Computed values

alpha-cristobalite SiO<sub>2</sub> (101) surface carrying 4.9 × 10¹⁴ single silanols/cm², band of the Si-O stretch of O bonded to La and Si (one mode per cell) at the reacting site after the step La-O-H* + HfCl4 → La-O-HfCl3* + HCl (earlier: LaCp3 binds at O-H and loses Cp as CpH, then H2O replaces the grafted group's Cp with OH, releasing CpH (twice)), lateral cell size 1.6 nm²; r2SCAN+rVV10 (remark: the product may have lower forms); average length of the bonds undergoing the stretching vibration 1.587 Å; longitudinal interatomic force constant (Cartesian IFC) of the bond 31.7 eV/Å²; participation of the named motion in the band 62 %